With RPBE against the same mixture relaxed again, we obtain for intermetallic LaSn2 (space group Cmmm) (compare: mixture) a ΔE_RPBE vs. competing-phase mixture of 9 meV per atom.
With RPBE against the same mixture relaxed again, we obtain for Hf4TaN4 (space group I4/m) (compare: mixture) a ΔE_RPBE vs. competing-phase mixture of 56 meV per atom.
With RPBE against the same mixture relaxed again, we obtain for Cd2Nb2O7 (space group Fd-3m) (compare: mixture) a ΔE_RPBE vs. competing-phase mixture of 11 meV per atom.
With RPBE against the same mixture relaxed again, we obtain for CaCu6Ge2 (space group P4/mmm) (compare: mixture) a ΔE_RPBE vs. competing-phase mixture of 40 meV per atom.
With RPBE against the same mixture relaxed again, we obtain for Ag2CuSbTe4 (space group I-42m) (compare: mixture) a ΔE_RPBE vs. competing-phase mixture of 23 meV per atom.
Calculations on niobium cobalt silicide (Nb4CoSi) (space group P4/mcc) (compare: mixture) with RPBE against the same mixture relaxed again yield a ΔE_RPBE vs. competing-phase mixture of 25 meV per atom.
With RPBE against the same mixture relaxed again, we obtain for hafnium niobium carbide (HfNb5C4) (space group C2/m) (compare: mixture) a ΔE_RPBE vs. competing-phase mixture of 62 meV per atom.